## trigonal YCuZnP2 in P3m1
r²SCAN+rVV10 results
net magnetization: 0.0 μB/atom

## trigonal AgNi2Cl7 in P-3
r2SCAN results
largest atomic magnetic moment: 1.58 μ_B
J_s: 0.10 T
FM stabilisation energy against the most favourable competing order: -7 meV per magnetic atom

## cubic Pt8Si3 in Pm-3m
r2SCAN results
formation enthalpy: -0.6 eV/atom

## K2MgTiSe4 in Fddd
PBE results
average volume per atom: 33 Å³ per atom

## RbBiW2O8 in P-3m1
HSE06 results
formation enthalpy: -2.0 eV/atom

## tetragonal BaNb2(CN)8 in P422
PBEsol results
largest atomic magnetic moment: 0.15 μ_B
J_s: 0.00 T
Fermi-level spin polarization magnitude: 0.0 %
FM stabilisation energy against the most favourable competing order: -3580 meV per magnetic atom

## monoclinic AgGaI4 in P21/c
HSE06 results
calculated minimum direct band gap: 3.07 eV

## tetragonal Li3Mg2Cu2Al in I-4m2
r2SCAN results
density: 2.90 g cm⁻³
cohesive energy per atom: 2.47 eV/atom
N(E_F): 0.27 per eV per atom

## orthorhombic KNa2BiF6 in Pmn21
r2SCAN results
average volume per atom: 14 Å³ per atom

## hexagonal HfPH in P63/mmc
PBE results
density: 9.16 g cm⁻³
energy relative to competing phases: 11 meV atom⁻¹
cohesive energy per atom: 4.91 eV/atom

## monoclinic CaNiF5 in C2/c
HSE06 results
HSE06 band gap reduction on ferromagnetic spin alignment: 0.72 eV
FM-state bandgap (HSE06): 2.73 eV

## WRuB in Pnma, no spin
r2SCAN results
bulk modulus B: 320 GPa

## monoclinic CdB2O4 in C2/c
r²SCAN+rVV10 results
density: 4.52 g cm⁻³
energy relative to competing phases: 51 meV atom⁻¹
cohesive energy per atom: 5.87 eV/atom

## monoclinic RbB2F7 in C2
HSE06 results
calculated minimum direct band gap: 10.15 eV

## pyrite-type OsSe2
r2SCAN results
formation enthalpy: -0.3 eV/atom
lab value: formation enthalpy = -120.1 kJ/mol (298.15 K)

## monoclinic Co(SO4)F in C2/c
r²SCAN+U results
current spin polarization along the optimal direction: 0.0 %
max. AM spin splitting: 0.00 eV
average altermagnetic spin splitting: 0.000 eV
energy of the lowest non-altermagnetic order relative to the lowest altermagnetic order: -9.4 meV per magnetic atom